First-principles data

r2SCAN + spin-orbit coupling run on hexagonal LiZnSb (space group No. 186) finished: spin splitting of the valence band = 39 meV, spin-splitting coefficient αVB = 0.85 eV Å, SOC-induced conduction-band spin splitting = 7 meV, SOC-induced spin-splitting parameter α (conduction band) = 0.39 eV Å
r2SCAN + spin-orbit coupling run on GaAtCl (space group C2/m) finished: spin splitting of the valence band = 0.00 meV, spin-splitting coefficient αVB = 0.00 eV Å, SOC-induced conduction-band spin splitting = 0.00 meV, SOC-induced spin-splitting parameter α (conduction band) = 0.00 eV Å
r2SCAN + spin-orbit coupling run on alpha-Mg₂V₂O₇ (space group No. 14) finished: spin splitting of the valence band = 0.00 meV, spin-splitting coefficient αVB = 0.00 eV Å, SOC-induced conduction-band spin splitting = 0.00 meV, SOC-induced spin-splitting parameter α (conduction band) = 0.00 eV Å
r2SCAN + spin-orbit coupling run on C₁₄H₁₄N₄O₆ (space group No. 2) finished: spin splitting of the valence band = 0.00 meV, spin-splitting coefficient αVB = 0.00 eV Å, SOC-induced conduction-band spin splitting = 0.00 meV, SOC-induced spin-splitting parameter α (conduction band) = 0.00 eV Å
r2SCAN + spin-orbit coupling run on rubidium cadmium scandium chloride RbCdScCl₆ (space group No. 163) finished: spin splitting of the valence band = 0.00 meV, spin-splitting coefficient αVB = 0.00 eV Å, SOC-induced conduction-band spin splitting = 0.00 meV, SOC-induced spin-splitting parameter α (conduction band) = 0.00 eV Å
r2SCAN + spin-orbit coupling run on sodium lanthanum protactinium sulfide NaLa₂PaS₆ (space group No. 146) finished: spin splitting of the valence band = 44 meV, spin-splitting coefficient αVB = 0.25 eV Å, SOC-induced conduction-band spin splitting = 49 meV, SOC-induced spin-splitting parameter α (conduction band) = 0.16 eV Å
r2SCAN + spin-orbit coupling run on Li₂TlSbCl₆ (space group No. 148) finished: spin splitting of the valence band = 0.00 meV, spin-splitting coefficient αVB = 0.00 eV Å, SOC-induced conduction-band spin splitting = 0.00 meV, SOC-induced spin-splitting parameter α (conduction band) = 0.00 eV Å
r2SCAN + spin-orbit coupling run on Al2O3 (space group Pm) finished: spin splitting of the valence band = 1 meV, SOC-induced conduction-band spin splitting = 0.00 meV
r2SCAN + spin-orbit coupling run on needle-like SrHfSe₃ finished: spin splitting of the valence band = 0.00 meV, spin-splitting coefficient αVB = 0.00 eV Å, SOC-induced conduction-band spin splitting = 0.00 meV, SOC-induced spin-splitting parameter α (conduction band) = 0.00 eV Å
r2SCAN + spin-orbit coupling run on (C₂H₆OS)(CH₂Cl₂) (space group No. 2) finished: spin splitting of the valence band = 0.00 meV, spin-splitting coefficient αVB = 0.00 eV Å, SOC-induced conduction-band spin splitting = 0.00 meV, SOC-induced spin-splitting parameter α (conduction band) = 0.00 eV Å
r2SCAN + spin-orbit coupling run on rubidium calcium tin chloride Rb₃Ca₂SnCl₉ (space group No. 164) finished: spin splitting of the valence band = 0.00 meV, spin-splitting coefficient αVB = 0.00 eV Å, CB split-off energy = 0.37 eV, SOC-induced conduction-band spin splitting = 0.00 meV, SOC-induced spin-splitting parameter α (conduction band) = 0.00 eV Å
r2SCAN + spin-orbit coupling run on Na₂TiGeO₅ (space group No. 129) finished: spin splitting of the valence band = 0.00 meV, spin-splitting coefficient αVB = 0.00 eV Å, SOC-induced conduction-band spin splitting = 0.00 meV, SOC-induced spin-splitting parameter α (conduction band) = 0.00 eV Å
r2SCAN + spin-orbit coupling run on BaGa2ZrCl8 (space group P2/m) finished: spin splitting of the valence band = 0.00 meV, spin-splitting coefficient αVB = 0.00 eV Å, SOC-induced conduction-band spin splitting = 0.00 meV, SOC-induced spin-splitting parameter α (conduction band) = 0.00 eV Å
r2SCAN + spin-orbit coupling run on cesium lithium thallium bromide CsLiTlBr₃ (space group No. 11) finished: spin splitting of the valence band = 0.00 meV, spin-splitting coefficient αVB = 0.00 eV Å, SOC-induced conduction-band spin splitting = 0.00 meV, SOC-induced spin-splitting parameter α (conduction band) = 0.00 eV Å
r2SCAN + spin-orbit coupling run on FeGe₄P₄ (space group No. 1) finished: spin splitting of the valence band = 8 meV, SOC-induced conduction-band spin splitting = 0.00 meV, SOC-induced spin-splitting parameter α (conduction band) = 0.06 eV Å
r2SCAN + spin-orbit coupling run on LaP₃O₉·3H₂O (space group No. 174) finished: spin splitting of the valence band = 0.00 meV, SOC-induced conduction-band spin splitting = 8 meV